DFT results

Q: What does transition-state theory on HSE06-D3(BJ)//r²SCAN+rVV10 give for the reaction N-Si(SiCl3)Cl2* + NH3 → N-Si(SiCl3)Cl(NH2)* + HCl (co-reactant's ligand exchange; following N-H* + Si2Cl6 → N-Si(SiCl3)Cl2* + HCl; the grafted Si is bonded to one NH of the surface; SiCl3 = trichlorosilyl) on β-Si3N4(0001) with 6.0 NH2 and 6.0 NH per nm² (1.50 nm² cell) (remark: r2SCAN+rVV10 missed its lab check on barriers; the products lie above the transition state; the saddle may be that of another motion)?
A: The log k (base 10, s⁻¹) referenced to the adsorbed state, T = 300 °C is 8.8 and the log k (base 10, s⁻¹) referenced to the adsorbed state, T = 400 °C is 9.7.

Q: What does transition-state theory on ωB97M-V//r²SCAN+rVV10 give for the reaction O-H* + RuCp2 → O-Ru(C5H5)* + CpH (first ligand exchange) on α-cristobalite SiO2(101) with 4.9 single silanols per nm² (1.63 nm² cell) (remark: r2SCAN+rVV10 missed its lab check on barriers; the products lie above the transition state)?
A: The log k (base 10, s⁻¹) referenced to the adsorbed state, T = 100 °C is -15.1, the log k (base 10, s⁻¹) referenced to the adsorbed state, T = 200 °C is -9.2, the log k (base 10, s⁻¹) referenced to the adsorbed state, T = 300 °C is -5.4 and the log k (base 10, s⁻¹) referenced to the adsorbed state, T = 400 °C is -2.8.

Task: estimate the transition-state theory on rev-vdW-DF2//r²SCAN+rVV10 result for the reaction SiH2* → SiH* + H* (decomposition of an adsorbed fragment; the group's H moves to a surface Si atom that is two bonds from its site) bridging the two atoms of one dimer (Si and Ge) on (001)-(2×1) surface of Si, clean away from the reaction site (2.36 nm² supercell) (remark: r2SCAN+rVV10 missed its lab check on barriers; the path was followed in a higher electronic state).
Answer: lg(k/s⁻¹) at 400 °C 6.6, lg(k/s⁻¹) at 600 °C 8.1, lg(k/s⁻¹) at 800 °C 9.1 and lg(k/s⁻¹) at 1000 °C 9.7

Task: estimate the transition-state theory on HSE06-D3(BJ)//r²SCAN+rVV10 result for the reaction PH2C(CH3)3(g) → PHC(CH3)3* + H* (dissociative adsorption; PHC(CH3)3 goes to the Ga atom and H to the As atom) at a threefold atom at the trench's edge and the dimer atom that it bears (bare Ga and bare As) on clean GaAs(001) with the β2(2×4) reconstruction (2.55 nm² supercell) (remark: r2SCAN+rVV10 missed its lab check on barriers).
Answer: log k (base 10, s⁻¹) referenced to the adsorbed state, T = 400 °C 3.2, log k (base 10, s⁻¹) referenced to the adsorbed state, T = 550 °C 5.0 and log k (base 10, s⁻¹) referenced to the adsorbed state, T = 700 °C 6.2